Calculated properties

[HISS+SOC] HgSnBi2 (space group Fm-3m), (110) surface, 13.5 Å film: vacuum work function = 4.11 eV
[HSE06 hybrid DFT] Pd4PtTa2(100) slab (space group C2/m, No. 12), 8.9 Å slab: vacuum work function = 4.56 eV
[HSE06 hybrid DFT] InLiSe2(10-10) slab (space group R-3m, No. 166), 7.9 Å slab: vacuum work function = 5.29 eV
[r2SCAN meta-GGA] Au2PdHf(001) slab (space group Pmmn, No. 59), 15.0 Å slab: vacuum work function = 4.54 eV
[DFT-LDA] Al2CuNi3(100) slab (space group Cmmm, No. 65), 6.9 Å slab: vacuum work function = 4.75 eV
[HSE06 hybrid DFT] CaY2Au2CuIn3 (space group Amm2), (110) surface, 7.1 Å film: vacuum work function = 3.28 eV
[WC] Sb4SeTe5 (space group Imm2), (100) surface, 4.3 Å film: vacuum work function = 4.09 eV
[r2SCAN meta-GGA] Rh2Ge (space group Pnma), (100) surface, 5.4 Å film: vacuum work function = 4.78 eV